Calculated properties

Calculations on an Er_Si center in α-silicon nitride (Wyckoff position 6c, coordinated by 4 N at an average distance of 1.74 Å) with DD-RSH-CAM yield a nearest-neighbour Er–N distance, charge state +2 of 2.17 angstrom, an erbium displacement from the lattice site in the +2 charge state of 1.94 angstrom, a nearest-neighbour Er–N distance, charge state +1 of 2.17 angstrom, an erbium displacement from the lattice site in the +1 charge state of 1.92 angstrom, a nearest-neighbour Er–N distance, charge state -1 of 2.10 angstrom and an erbium displacement from the lattice site in the -1 charge state of 0.17 angstrom.